Cu2HfI6 in Pc by r²SCAN+rVV10 -> formation energy -0.66 eV per atom
PbSnO3 in R-3, (0001) surface by the study of adsorption in HSE06 (starting from r²SCAN's structures) (remark: at this coverage) -> E_ads(H) from HSE06 1.28 eV
BiP₇ in P2₁3, start: r²SCAN by GW (G₀W₀@r²SCAN) -> theoretical electronic band gap 2.36 eV
α-bismuth orthoarsenate by HSE06 hybrid DFT -> theoretical electronic band gap 4.81 eV
TaNbSnC in R3̄m by r2SCAN meta-GGA -> mean atomic volume 16.4 Å3/atom
bismuth orthoborate in P2₁3, point defect Si_{B} by the study of a defect in HSE06 (with r²SCAN's lattice and size correction) -> dopant donor ionisation energy from the conduction-band edge calculated with HSE06 1.87 eV, HSE06 defect acceptor level above the VBM 4.27 eV, depth of the deepest CTL from the closest band edge (HSE06 hybrid functional) 1.87 eV
Cs2UO4 in Pbam, (110) surface by r²SCAN+rVV10 -> γ_surf 0.39 J/m2
CsYTe₂ in P6₃/mmc, (0001) face by r²SCAN+rVV10 (remark: about 3.2 eV more on a face of like energy) -> ionization potential (semilocal DFT) 1.67 eV, electron affinity χ from a semilocal functional 0.06 eV
Cu₂Cd₂Zn₂GeS₇ in Imm2 by r2SCAN meta-GGA -> formation energy -0.65 eV per atom
Ta₃V₃MoSe₁₄ in R3 by HSE06 hybrid DFT -> theoretical electronic band gap 0.63 eV
Ag₂MgI₄ in I4̄ by r²SCAN+rVV10 -> G 6 GPa, Young's modulus 16 GPa
CsAcTi2O6 in Pm-3m, (100) surface by r²SCAN+rVV10 (remark: may be polar) -> γ_surf 0.87 J/m2
V₂Ga₂C in P6₃/mmc by r2SCAN meta-GGA -> mean atomic volume 13.1 Å3/atom
CdZn₃S₄ in I4̄2m by r2SCAN meta-GGA -> high-frequency dielectric constant ε_∞ (r2SCAN) 5.46
CsLaTe₂ in Pmmn by r²SCAN+rVV10 -> formation energy -1.70 eV per atom
La₁₆Ni₇GaO₂₄F₁₆ in P1̄ by r²SCAN+U (remark: the magnetic order is undecided) -> magnetic moment 0.05 Bohr magnetons per atom
YHfIr₂ in Fm3̄m, (211) face by r2SCAN meta-GGA -> γ_surf 1.49 J/m2
Ga4Ge3O12 in C2/m by HSE06 hybrid DFT -> theoretical electronic band gap 3.96 eV
magnesium orthovanadate in R3̄m by r²SCAN+U, scaled to measurement -> Mn²⁺ luminescence energy from r2SCAN+U 1.61 eV
Sc₃RhS₆ in F222 by r²SCAN+rVV10 -> G 39 GPa, Young's modulus 98 GPa
Zr₂GeSiSbTe in P4̄m2 by r2SCAN meta-GGA -> K_0 54 GPa
CsOs₁₆Si₁₄Sb₂ in I4/mmm by r2SCAN meta-GGA -> magnetic moment 0.00 Bohr magnetons per atom
ScTc₄Ge₂ in P4₂/mnm by r2SCAN meta-GGA -> crystal density 8.76 g/cm3, energy relative to competing phases -3 meV/atom, atomization energy per atom 5.64 eV per atom, density of states at the Fermi level 0.49 per eV per atom
Tl₂ReTc₃O₁₆ in P1̄ by r²SCAN+rVV10 -> mean atomic volume 16.2 Å3/atom